First-principles data

When Ga3Cu2La (P6/mmm, hexagonal) is calculated with r²SCAN, the resistivity times mean free path along worst axis is 16.6 ×10⁻¹⁶ Ω m². When GaAu4Ag2 (C2/m, monoclinic) is calculated with r²SCAN, the resistivity times mean free path along worst axis is 17.8 ×10⁻¹⁶ Ω m².